CuSbF6 (P-31c, trigonal) was studied in r2SCAN meta-GGA, where its lattice constant a equals 5.157 Å and its lattice constant c equals 9.753 Å.

Within r2SCAN meta-GGA, Ge replacing Si (site 8 of 10) in SnSi5 (P1, triclinic) (1/30 substitution) is found to have a lattice constant a of 3.977 Å, a lattice constant b of 7.976 Å, a lattice constant c of 8.928 Å, a mean distance from the doped site to its 4 nearest neighbours of 2.432 Å and a change in volume per atom of 0.325 %.

Within r2SCAN+rVV10, ZrSnPtS6 (Cm) is found to have a lattice constant a of 18.28 Å, a lattice constant b of 3.627 Å and a lattice constant c of 5.833 Å.

Within r2SCAN meta-GGA, O replacing S (site 1 of 2) in Rh2S3 (Pbcn, orthorhombic) (1/24 substitution) is found to have a lattice constant a of 8.498 Å, a lattice constant b of 5.971 Å, a lattice constant c of 6.119 Å, a mean distance from the doped site to its 4 nearest neighbours of 2.292 Å and a change in volume per atom of -1.464 %.

Within r2SCAN meta-GGA, Si replacing As in Ni7GaAs2 (I4/mmm, tetragonal) (1/10 substitution) is found to have a lattice constant a of 3.643 Å, a lattice constant c of 18.46 Å, a mean distance from the doped site to its 8 nearest neighbours of 2.285 Å and a change in volume per atom of -0.504 %.

Nb replacing Ti (site 5 of 5) in Ti5Ga11 (P4mm, tetragonal) (10% Nb doping) was studied in r2SCAN meta-GGA, where its lattice constant a equals 3.860 Å, its lattice constant c equals 16.55 Å, its mean distance from the doped site to its 12 nearest neighbours equals 2.835 Å and its change in volume per atom equals 0.158 %.

Within HSE06 hybrid DFT, Sn replacing Ta in orthorhombic LaTaO4 (1/4 substitution) is found to have a lattice constant a of 3.939 Å, a lattice constant b of 14.64 Å, a lattice constant c of 5.694 Å, a mean distance from the doped site to its 6 nearest neighbours of 2.045 Å and a change in volume per atom of -0.114 %.

Within r2SCAN meta-GGA, B replacing Ge in stannite Cu2CdGeS4 (1/4 substitution) is found to have a lattice constant a of 5.440 Å, a lattice constant c of 10.34 Å, a mean distance from the doped site to its 4 nearest neighbours of 1.960 Å and a change in volume per atom of -3.335 %.

BeZn2STe2 (P63mc) was studied in HSE06 hybrid DFT, where its lattice constant a equals 4.053 Å, its lattice constant c equals 20.00 Å, its density equals 4.986 g/cm³, its mean distance to the nearest neighbour equals 2.379 Å and its shortest distance between two atoms equals 2.094 Å.

Within r2SCAN meta-GGA, Y25Sb5Se19Cl (C2, monoclinic) is found to have a lattice constant a of 13.78 Å, a lattice constant b of 20.61 Å and a lattice constant c of 10.16 Å.

Te replacing Se (site 2 of 2) in Y8GaP3Se4 (R-3m, rhombohedral) (1/8 substitution) was studied in r2SCAN meta-GGA, where its lattice constant a equals 8.146 Å, its lattice constant c equals 20.24 Å, its mean distance from the doped site to its 6 nearest neighbours equals 3.050 Å and its change in volume per atom equals 1.385 %.

Within r2SCAN meta-GGA, GaNbO4 (I-4, tetragonal) is found to have a lattice constant a of 5.971 Å and a lattice constant c of 8.440 Å.

Within r2SCAN+D3(BJ), Na replacing Ga (site 1 of 2) in 3R-GaSe (1/14 substitution) is found to have a lattice constant a of 3.801 Å, a lattice constant c of 23.39 Å, a mean distance from the doped site to its 4 nearest neighbours of 2.993 Å and a change in volume per atom of -0.600 %.

Within DFT (PBEsol), Cu3ZnF8 (Cm, monoclinic) is found to have a lattice constant a of 13.10 Å, a lattice constant b of 3.894 Å and a lattice constant c of 6.554 Å.

Fe replacing vanadium in mcbirneyite (Cu3V2O8) (1/4 substitution) was studied in r2SCAN meta-GGA, where its lattice constant a equals 5.070 Å, its lattice constant b equals 5.373 Å, its lattice constant c equals 6.457 Å, its mean distance from the doped site to its 4 nearest neighbours equals 1.689 Å and its change in volume per atom equals -1.537 %.

Cl substituting for S (site 8 of 10) in Hf2ZrTi2S10 (P3m1) (1 in 30) was studied in r2SCAN+rVV10, where its lattice constant a equals 3.554 Å, its lattice constant c equals 29.10 Å, its mean distance from the doped site to its 3 nearest neighbours equals 2.659 Å and its change in volume per atom equals -0.200 %.

Y replacing La (site 2 of 2) in La3Co2Ni4 (C2/m, monoclinic) (1/9 substitution) was studied in r2SCAN meta-GGA, where its lattice constant a equals 10.71 Å, its lattice constant b equals 3.964 Å, its lattice constant c equals 7.995 Å, its mean distance from the doped site to its 12 nearest neighbours equals 3.036 Å and its change in volume per atom equals -1.201 %.

Ge replacing In in Sc3InO2 (Pmmn, orthorhombic) (1/4 substitution) was studied in r2SCAN meta-GGA, where its lattice constant a equals 3.515 Å, its lattice constant b equals 10.35 Å, its lattice constant c equals 5.872 Å, its mean distance from the doped site to its 6 nearest neighbours equals 2.947 Å and its change in volume per atom equals -1.162 %.

Cr replacing W in D019 WIr3 (1/6 substitution) was studied in DFT (PBEsol), where its lattice constant a equals 5.474 Å, its lattice constant c equals 4.366 Å, its mean distance from the doped site to its 12 nearest neighbours equals 2.705 Å and its change in volume per atom equals -0.916 %.

P substituting for Se (site 4 of 4) in Cd2SeTe (Cm) (1 in 8) was studied in r2SCAN meta-GGA, where its lattice constant a equals 30.43 Å, its lattice constant b equals 4.440 Å, its lattice constant c equals 7.754 Å, its mean distance from the doped site to its 4 nearest neighbours equals 2.517 Å and its change in volume per atom equals -0.932 %.

Within r2SCAN meta-GGA, V substituting for Ti (site 2 of 3) in Ti10Ge7 (P-31m) (1 in 20) is found to have a lattice constant a of 7.658 Å, a lattice constant c of 5.290 Å, a mean distance from the doped site to its 8 nearest neighbours of 2.674 Å and a change in volume per atom of -0.743 %.

Ag2Al (C2/m) was studied in r2SCAN meta-GGA, where its lattice constant a equals 10.46 Å, its lattice constant b equals 2.911 Å, its lattice constant c equals 6.807 Å, its density equals 8.113 g/cm³, its mean distance to the nearest neighbour equals 2.786 Å and its β of the conventional cell equals 106.6 °. When Ag2Al (Mg type (hP2), P63/mmc) is measured, the density is 8.12 g/cm³.

Tl replacing Sn (site 3 of 3) in Sn3Ge4 (P-1, triclinic) (1/12 substitution) was studied in r2SCAN meta-GGA, where its lattice constant a equals 4.269 Å, its lattice constant b equals 7.442 Å, its lattice constant c equals 12.95 Å, its mean distance from the doped site to its 4 nearest neighbours equals 2.678 Å and its change in volume per atom equals 0.331 %.

ScTi2InC (P2/m, monoclinic) was studied in r2SCAN meta-GGA, where its lattice constant a equals 4.263 Å, its lattice constant b equals 4.263 Å and its lattice constant c equals 4.470 Å.

Within r2SCAN meta-GGA, NaAgIn2Te4 (I-4, tetragonal) is found to have a lattice constant a of 6.760 Å and a lattice constant c of 12.67 Å.

Sb substituting for Te in BeCu2SiTe4 (I-42m) (1 in 16) was studied in r2SCAN meta-GGA, where its lattice constant a equals 5.789 Å, its lattice constant c equals 11.96 Å, its mean distance from the doped site to its 4 nearest neighbours equals 2.512 Å and its change in volume per atom equals -0.212 %.

Within HSE06 hybrid DFT, MgSc2GeO6 (R3, rhombohedral) is found to have a lattice constant a of 5.162 Å and a lattice constant c of 13.75 Å.

BaFeTeO6 (P312, trigonal) was studied in r2SCAN meta-GGA, where its lattice constant a equals 5.090 Å and its lattice constant c equals 5.805 Å.

Within r2SCAN meta-GGA, Ga14Se7Bi2Te12 (P1, triclinic) (dopants close together) is found to have a lattice constant a of 10.33 Å, a lattice constant b of 11.06 Å, a lattice constant c of 11.06 Å and a shortest distance between the two Bi atoms of 3.187 Å.

DySI (Pmmn, orthorhombic) was studied in rVV10 (remark: not the ground state), where its lattice constant a equals 4.198 Å, its lattice constant b equals 5.413 Å, its lattice constant c equals 8.970 Å, its density equals 5.237 g/cm³, its mean distance to the nearest neighbour equals 2.850 Å and its mean spacing of the layers equals 8.970 Å. In experiments on DySI (hexagonal), the density is 5.23 g/cm³ (X-ray density).

Within r2SCAN meta-GGA, Ca3Pd2Au (Cmmm, orthorhombic) is found to have a lattice constant a of 4.994 Å, a lattice constant b of 14.95 Å and a lattice constant c of 3.571 Å.

Be replacing B in a sheet of UB2O6 (1/6 substitution) was studied in DFT (PBEsol), where its lattice constant a equals 4.202 Å, its lattice constant b equals 12.60 Å, its height between the outermost atoms equals 3.547 Å, its mean distance from the doped site to its 3 nearest neighbours equals 1.511 Å and its change in area per atom equals 0.003 %.